[LC-ωPBE-D3(BJ)/SMD//B3LYP-D4 with no outer waters] the aqueous equilibrium [Bi(H2O)8]³⁺ + HPO4²⁻ ⇌ [Bi(H2PO4)(OH)(H2O)4]⁺ + 3 H2O, ligand, in any protonation state: phosphate (remark: the same calculation in ωB97M-V/SMD missed its lab check; the method's mean absolute error on like measurements is 8.8 log units): common logarithm of the equilibrium binding constant at 25 °C = 23.4
[r2SCAN+rVV10] interstitial H at the coincidence interface of Al3Sc(111) with two sheets of graphene, most stable interstitial site, one solute atom per 0.87 nm², matched at 3:16 surface cells, rotated by 30°, graphene strained by 1.8% and 1.8% (remark: not checked against measurements; an idealized interface, with no sites tried inside the graphene): solute segregation energy from a bulk interstitial position in Al3Sc (negative for binding) = -1.22 eV
[HSE06 on r2SCAN geometries] amorphous oxide of In and Zn in the atomic ratio 2:1, In atom (neighbours O at 2.13, 2.17, 2.17, 2.21, 2.21 and 2.24 Å; nearest metal Zn at 3.13 Å; 4.57 Å from the defect) at interstitial H (charge 0; as H on metal; nearest metals Zn at 1.7 Å, In at 2.3 Å, Zn at 2.4 Å, Zn at 2.6 Å and In at 3.2 Å) (remark: a learned potential made the glass; the structure isn't a minimum in HSE06; this form is never the stable one in HSE06): s-orbital spin population in the atom's PAW sphere = -0.001 electrons, p-orbital spin population in the atom's PAW sphere = 0.002 electrons, d contribution to the atomic spin moment inside the PAW sphere = 0.003 electrons
[DFT (PBEsol)] polar orthorhombic (Pca21) HfO2 with Gd on 3.12% of the cation sites and F on 1.56% of the anion sites, stress-free, one quasi-random Hf31GdO63F cell (remark: not checked against measurements): B_VRH = 217 GPa, GH = 110 GPa
[LC-ωPBE-D3(BJ)/SMD//B3LYP-D4 with no outer waters] aqueous conversion of [TiOCl2(H2O)3] (distorted octahedral, singlet) to [TiOCl2(H2O)2] (square pyramidal, singlet), balanced with H2O(l) (remark: not checked against measurements; a structure keeps a stray imaginary mode): ΔG° at 25 °C = 1.3 kJ mol⁻¹
[transition-state theory on r2SCAN+rVV10] bare Mo(110), reaction MoCl5 → MoCl4* + Cl* at a full inhibitor layer of trichloro(propyl)silane (bound by Si(nPr)Cl3 → SiC3H7* + 3 Cl*; 2.0 per nm²), less one molecule per cell,, 1.54 nm² cell, gas at 10 Pa (remark: not checked against measurements; an unconfirmed saddle; the inhibitors move aside, over an unknown barrier; the reference layer relaxed to a lower form; with estimated vibrations): log10 of the pre-exponential factor for the reaction from the adsorbed state in s⁻¹ at 400 °C = 13.2, base-10 logarithm of the unimolecular rate constant from the adsorbed state in s⁻¹ at 400 °C = 9.9
[HSE06-D3//r2SCAN+rVV10] C2H6 on α-cristobalite SiO2(101) with 2.4 trimethylsiloxy and 2.4 OH groups per nm², molecular adsorption, coverage 0.61 nm⁻² (remark: not checked against measurements; one of several forms of this termination): binding energy to the surface (negative if bound) = -0.32 eV
[HSE06 hybrid DFT] monoclinic gallium(III) oxide, C–Cl defect pair (C_O–Cl_O), global-minimum configuration found for each charge state (remark: not checked against measurements): minimum eigenvalue of the elastic dipole tensor P(q = +1), electron chemical potential at the VBM (positive for a defect that expands the host) = 9.1 eV, middle of the three eigenvalues of the elastic dipole P, charge state q = +1, Fermi level pinned at the VBM, P > 0 for expansion = 20.0 eV, highest elastic dipole principal value for the defect with charge +1, Fermi level at the top of the valence band (expansion positive) = 22.4 eV
[HSE06-D3(BJ)//r2SCAN+rVV10] 4H-SiC(000-1) that is otherwise covered with H, reaction SiCl3CH3(g) → SiCl2CH3* + Cl* (dissociative adsorption) at two neighbouring top atoms (bare C and bare C), 0.98 nm² surface cell (remark: not checked against measurements): adsorption energy of the reactant before it reacts (negative values mean binding) = -0.61 eV, overall reaction energy, from the separated reactants to the product = -2.92 eV
[transition-state theory on HSE06-D3(BJ)//r2SCAN+rVV10] amorphous Si3N4, surface groups: 4.3 NH2/nm² + 4.3 NH/nm², reaction [C7H5O2]* + Ru(tmm)(CO)3 → [C7H5O2]Ru(tmm)(CO)2* + CO (Ru(tmm)(CO)3 = tricarbonyl(trimethylenemethane)ruthenium) at a full inhibitor layer of benzoic acid (bound by PhCOOH + NH2* → C7H5O2* + NH3; 4.3 per nm²), less one molecule per cell,, in-plane cell area 1.16 nm², pressure of the gas 10 Pa (remark: not checked against measurements; its edge-sharing tetrahedra may be unusually reactive; one patch of a glass that a learned potential made; the slab has a lower form; with estimated vibrations): log10 of net reaction events per site per second at 150 °C, disregarding competing reactions = -17.3, log10 of net reaction events per site per second at 250 °C, disregarding competing reactions = -14.0, log10 of net reaction events per site per second at 350 °C, disregarding competing reactions = -11.8
[HSE06 hybrid DFT] gallium(III) nitride (GaN), Li–vacancy defect pair (Li_Ga–Va_N), spin-polarized, total moment 1 μB at charge state 0 and 0 μB at charge state -1, not the lowest-energy structure but a metastable one at charge state -1 (remark: one charge is never the lowest (negative U); such energies were too low in their lab check): Eem^vert (e⁻ capture, initial q = 0) = 0.96 eV, vertical photoionisation energy for electron release from charge state -1 = 2.87 eV, vertical PL energy, valence band hole captured by the defect at q = -1 = 0.35 eV, E_abs for hole photoemission to the valence band from q = 0 (vertical) = 2.25 eV
[DFT (PBEsol)] silicon-doped wurtzite Al0.75Sc0.25N (6.25% of the cation sites) with 2.08% compensating cation vacancies, (0001)-oriented film at -2% biaxial strain, single Al32Sc12Si3N48 special quasirandom structure (remark: not checked against measurements): longitudinal bulk acoustic wave velocity along the c axis, open circuit = 9.29 km s⁻¹
[r2SCAN + spin-orbit coupling] cubic YPb3 [Pm-3m], DFT-r2SCAN optimised crystal structure: ρλ at constant λ = 13.3 ×10⁻¹⁶ Ω m²
[HSE06 hybrid DFT] chlorine substituting for oxygen in amorphous indium gallium oxide with In:Ga = 2:1, on a fourfold-coordinated O site with Ga (1.87, 1.89 Å) and In (2.41, 2.47 Å) neighbors in the defect-free host (remark: a learned potential made the glass; not checked against measurements; one site in one model): (+/-) level's depth below the conduction band minimum = -0.70 eV
[a mean-field microkinetic model on rev-vdW-DF2 (worse than guessing on published processes)] thermal ALD of PtSi on Si-terminated PtSi(011) (axes b < a < c) from Pt(acac)2, then SiHCl3, then H2, doses: 10 Pa for 2 s then 100 Pa for 10 s then 100 Pa for 10 s, with 5 s purges, acac: acetylacetonate (remark: this model missed its lab check; the model has no sink for the precursor's carbon, so any that stays limits growth; saturation is unsure, as dense layers rebuild the surface; no growth of PtSi, with solid SiO2 favoured; that may be false, as this functional puts deposition too far uphill; not yet steady; deposition starts late, within 200 more cycles): net Pt deposition per ALD cycle at 300 °C = 0.019 atoms/nm², net Si deposition per ALD cycle at 300 °C = 0.0089 atoms/nm²
[r2SCAN+rVV10] (10-10) surface of LaCl3, top La atom (originally bonded to 8 Cl) carrying 1 CH3 (the surface has 1 Cl fewer), 1.96 nm² surface cell: QTAIM charge of the La atom = 2.12 e, sum of the Bader charges of the ligands = -0.60 e, outward displacement Δz of the lanthanum atom = 0.00 angstrom, minimum La-surface bond length = 2.90 angstrom, remaining surface coordination of the La atom, ligands excluded = 7
[r2SCAN molecular dynamics] HF/Si(100) at a coverage of 5.1 HF per nm² (starting from the clean p(2×2) buckled-dimer surface), recoil ejection of SiF2 from the surface, recoil: 5.607 eV to whole SiF2, direction: outward normal, Si-Si bonds to surface: 2, depth of group's Si below highest atom: 1.37 Å, cell: 1.18 nm², temperature: 0 K, one trajectory: Δz of SiF2 at 13.3 fs = 0.52 angstrom, Δz of SiF2 at 28.3 fs = 1.03 angstrom, Δz of SiF2 at 47.8 fs = 1.53 angstrom, Δz of SiF2 at 83.8 fs = 2.00 angstrom, Δz of SiF2 at 155.8 fs = 2.51 angstrom, Δz of SiF2 at 220.3 fs = 3.01 angstrom
[rev-vdW-DF2 with HSE06 band edges] orthorhombic HZO (HfZrO4) [Cmmm], P-for-Hf substitution (P_Hf), Δμi = 0 for all elements, relative to the elemental phases (remark: not checked against measurements): defect formation enthalpy with the Fermi energy at midgap = 6.64 eV, ground-state defect charge for EF − EV = Eg/2 = 1 e
[PBEsol on HSE06 geometries] monoclinic zirconium dioxide [P2_1/c], Zr self-interstitial (Zr_i), charge +3, spin 1/2, about C1 symmetry, nucleus: O with 4 Zr at 2.03 to 2.25 Å, 2.03 Å from the atom with the most spin: ¹⁷O Fermi contact term = -0.47 MHz, A_dip(¹⁷O) (A∥ = A_iso + 2A_dip) = -4.06 MHz, oxygen-17 quadrupole coupling constant (QCC) = -2.00 MHz, ∫(ρ↑ − ρ↓) dV over the atom's Voronoi cell = 0.032 electrons
[HSE06 hybrid DFT] O adatom on free-standing monolayer black phosphorus: charge state with the lowest formation energy at midgap EF = 0.00 e, only thermodynamically stable charge state = 0.00 e
[r2SCAN+rVV10//rev-vdW-DF2] adsorbed Al(CH3CH(CH2)CH3)2[MeC(NMe)2] on the aluminum/rhodium-terminated (110) surface of RhAl, Me-amd: N,N'-dimethylacetamidinate (remark: the same calculation in rev-vdW-DF2 missed its lab check on binding energies): ΔG_ads (harmonic approximation, 200 °C, 10 Pa) = -0.62 eV, ΔG_ads (harmonic approximation, 300 °C, 10 Pa) = -0.26 eV, ΔG_ads (harmonic approximation, 400 °C, 10 Pa) = 0.10 eV
[r2SCAN meta-GGA] amorphous InGaZnO4, O atom (bonded to 2 In and 1 Zn at 1.99 to 2.08 Å), defect-free, quenched sample 5 (remark: such values missed their lab check; a learned potential made the glass): ¹⁷O QCC (C_Q) = 3.18 MHz, quadrupolar asymmetry = 0.45
[HISS] a Ge dangling bond (backed by two Ge and one O) near the interface of SiO2 on Ge(001), 0.6 Å into the Ge from interface 1 (remark: one site in one model; shallow levels aren't counted): energetically favored charge state with EF at the VBM of germanium = 1 e, q at EF = E_CBM of Ge = -1 e
[DFT (PBEsol)] Te at the Σ5 (310)[001] symmetric tilt grain boundary in fcc Ag, one solute atom per 1.07 nm² (remark: only its sign in r2SCAN was checked against measurements): Rice-Wang change in cleavage work per impurity atom (negative when embrittling), impurity left in place on cleavage = -0.57 eV
[PBEsol ΔSCF on r2SCAN geometries] cubic scandia, vacant Sc site (Va_Sc), charge -3, on the Sc site with 6 O at 2.12 Å, atom: Sc with 6 O at 1.99 to 2.23 Å, 3.2 Å from the defect (remark: such values missed their lab check, which had only other elements): ΔEB(Sc 2p) relative to the same site in the perfect lattice = -0.94 eV, Sc 2p core-level shift with respect to the site-averaged pristine bulk value = -0.97 eV
[LDA on r2SCAN+rVV10 geometries] capacitor at V = 0 (film: wurtzite ZnO (0001), both electrodes: NbN (111) with N termination), sharp-interface monodomain model, 8 cation planes, NbN (NaCl prototype, Fm-3m) strained to the film's in-plane cell (remark: not checked against measurements; an electrode reconstructed; sensitive to the k-mesh; carriers spilled into the film in r2SCAN+rVV10, so barriers and fields reflect a pinned band edge, not the interface): Ez in the film (+z along the out-of-plane polarization) = 2.8 MV/cm
[r2SCAN+rVV10] Zn/Ti co-doped rocksalt AlN with 25% Zn and 25% Ti on the cation sites, cell and ions relaxed to zero stress, single Al24Zn12Ti12N48 SQS cell: ECN of Al = 5.8, mean interatomic distance from Al to its bonded neighbors = 2.043 angstrom, ECN of Ti = 5.7, mean interatomic distance from Ti to its bonded neighbors = 2.053 angstrom, ECN of Zn = 5.9, mean interatomic distance from Zn to its bonded neighbors = 2.155 angstrom
[PBE0-D3(BJ)/SMD//B3LYP-D4] wet-etch step in which NH3 in water breaks the Si-Ge bond of the SiGe cluster model SiH2(GeH3)-GeH3, microsolvated by 3 additional H2O, c(etchant) = 1 mol/L, direct path without an adduct (remark: this method missed its lab check; the change with temperature is unreliable; ωB97M-V's barriers for Ge and SiGe are far above those from measured etch rates): log10 of the Eyring rate constant per bond (s⁻¹) at 80 °C and 1 M etchant = -6.6
[B3LYP-D4/C-PCM] aqueous cleavage of the B-O bond of [B(OH)3-OSiH3]⁻ (a cluster model of borosilicate glass) by water (helped by H3PO4), dissociative mechanism, 3 additional explicit waters, etchant concentration 1 mol/L (remark: this method missed its lab check): free energy difference at 25 °C between the two points that fix the ωB97M-V barrier (upper minus lower) = 44.3 kJ mol⁻¹
[DFT-LDA] monoclinic (P21/c) ZrO2 with Sc on 6.25% of the cation sites and V on 6.25% of the cation sites, stress-free, one quasi-random Zr28Sc2V2O64 cell: mean static relative permittivity at constant strain = 23.4, lowest eigenvalue of the clamped static dielectric tensor = 16.8, intermediate principal static dielectric constant (strain-clamped) = 24.8, maximum principal static dielectric constant, strain-clamped = 28.6
[r2SCAN+rVV10] AlMe2Cl adsorbed on AlN(10-10), with one F on each top Al and one H on each top N, molecular adsorption, coverage 1.08 nm⁻² (remark: not checked against measurements): ΔE_ads relative to ½ [Al(CH3)2Cl]2(g) = -0.46 eV
[HSE06 ΔSCF] Al2O3/cation-terminated In0.5Ga0.5As(001), In atom (bonded to 3 As at 2.57 to 2.58 Å; 3.1 Å from the defect's centre; 3.7 Å into the In0.5Ga0.5As from the interface) at an As vacancy (charge +1; 1.9 Å into the In0.5Ga0.5As from the interface) in a stack (remark: atoms' shifts narrowly missed their lab check; one small model of the interface; the alloy is an ordered stand-in; not converged with the cell's size): In 3d core-level shift relative to the mean binding energy inside defect-free In0.5Ga0.5As = 0.66 eV